Formula  Space group  Method  Energy of formation [eV/atom]
CuGeSbZr  P4/nmm  DFT-PBE  -0.42
Ba₂Nb₂O₇  Cmc2₁  DFT-r2SCAN  -3.18
DyPdSb  F4̄3m  DFT-r2SCAN  -1.26
CsF₄Ga  P4/mmm  DFT-r2SCAN  -3.02
Cu₄GaLu  F4̄3m  DFT-r2SCAN  -0.29
BPt₂  Pnnm  DFT-r2SCAN  -0.28
Al₃B₆Cr₈  Cmmm  DFT-r2SCAN  -0.36
N₂Si₂Sr₃  P2₁/m  DFT-r2SCAN  -0.90
Au₃Cs₂Sb₂Tl  P3̄m1  DFT-PBEsol  -0.25
ordered Mg₀.₈Zn₀.₂Te  I4̄  r2SCAN+rVV10  -0.92
Cu₂S₇Sn₃  P6₃  DFT-r2SCAN  -0.36
O₄PaSb  I4₁/amd  DFT-r2SCAN  -2.71
IrRhSc₂  P4/mmm  DFT-r2SCAN  -1.10
CuIrSbSn  P3m1  DFT-r2SCAN  -0.16
F₂GeIK  P2₁/m  r2SCAN+rVV10  -2.04
Lu₃MgN  Pm3̄m  r2SCAN+rVV10  -0.84
La4Bi3  I-43d  DFT-r2SCAN  -1.12
AlH₂Th  Cmcm  r2SCAN+rVV10  -0.48
GaNi₂Sc  Fm3̄m  DFT-PBEsol  -0.60
As₂Cd₂SbSr₂  C2/m  r2SCAN+rVV10  -0.89
H₃LaPt  I4/mcm  DFT-r2SCAN  -0.60
I₄ThZr  P2₁/m  r2SCAN+rVV10  -1.13
F₂H₄N₂Sn  C2/m  HSE06+D3  -1.06
Ruddlesden-Popper Ba₂O₄Zr  I4/mmm  r2SCAN+rVV10  -3.45